First-principles data

When Cs₃Bi₂AsF₁₈ in P3̄, #147 is calculated with PET-MAD-S 1.6 (machine-learned potential), the ΔEf is -2.51 eV/atom.

When the (111) surface of Cr in Im-3m (4.9 Å film) is calculated with AM05 (remark: doubtful: it includes the strain energy of another functional's geometry), the surface formation energy is 4.09 J m-2. Measurements on Cr (Im-3m) find a mean surface energy of 2.3 J/m² (solid at melting point).

We ran PBEsol on the (010) surface of ScVGe2Si2 in Amm2 (3.6 Å film) and found that its E_vac − EF is 4.18 eV.

When BeZnS₂(112̄0) in R3m, #160 (9.0 Å thick film) is calculated with PBE (remark: doubtful: it includes the strain energy of another functional's geometry), the surface formation energy is 0.38 J m-2.

We ran r2SCAN+rVV10 on the point defect Sb_S (site 1 of 3) in TaMoS₃Se in P3m1, #156 (1 of 12 replaced) (remark: doubtful: it includes the strain energy of another functional's geometry) and found that its substitution energy E_sub is 2.74 eV.

We ran HSE06@PBE on the (100) surface of K2HgO2 in I4/mmm (3.9 Å film) and found that its EA is 0.82 eV.

We ran PBE on the (100) surface of Ga2AlBi3 in I-4m2 (9.0 Å film) (remark: doubtful: it includes the strain energy of another functional's geometry) and found that its surface formation energy is 0.32 J m-2.

When ZrWN₂O₂(010) in Pc, #7 (5.1 Å thick film) is calculated with PBE, the EA is 5.00 eV.

We ran PBE on the point defect Ga_Ti in HfTiSe₂Te₂ in P3m1, #156 (1 of 4 replaced) and found that its electronic density of states near the Fermi level (within about 0.4 eV) is 0.281 states/eV per atom.

We ran HSE06 on trirutile-type lithium hexafluorotitanate and found that its theoretical minimum direct energy gap is 6.674 eV.

We ran LDA on a sheet of Hf2Zr2S5Se3 in Cm (2 layers) and found that its EA is 5.65 eV.

We ran HSE03 on an isolated sheet of CdCl2-type cobalt dichloride in R3̄m, #166 (N = 2 layers) and found that its valence band maximum below the vacuum level is 8.10 eV.